Within r2SCAN meta-GGA, monoclinic Sr-Zn-Sn compound Sr3Zn4Sn2 (C2/m) is found to have a 400–700 nm absorption cross section per volume of a sphere in water in the small-particle limit of 26 μm²/μm³ and a 700–1350 nm absorption cross section per volume of a sphere in water in the small-particle limit of 4.6 μm²/μm³.
Within r2SCAN+rVV10, trigonal O8 S2 Sb1 (P-3m1) is found to have a 400–700 nm absorption cross section per volume of a sphere in water in the small-particle limit of 7.2 μm²/μm³ and a 700–1350 nm absorption cross section per volume of a sphere in water in the small-particle limit of 4.0 μm²/μm³.